Computed values

According to HSE06, I-42d CuAlTe2(103) on I-42d CuGaTe2(103), fit 2 (remark: not checked against measurements) has a valence band step from CuGaTe$_{2}$ to CuAlTe$_{2}$ of -0.22 eV and a conduction band step from CuGaTe$_{2}$ to CuAlTe$_{2}$ of 0.68 eV.
According to r2SCAN+rVV10 with dielectric-dependent hybrid r2SCAN band edges, I-42d CdGeAs2(101) on I-42d AgInSe2(101), fit 2 (remark: this method missed its lab check) has a valence band step from AgInSe$_{2}$ to CdGeAs$_{2}$ of 0.88 eV and a conduction band step from AgInSe$_{2}$ to CdGeAs$_{2}$ of 0.30 eV.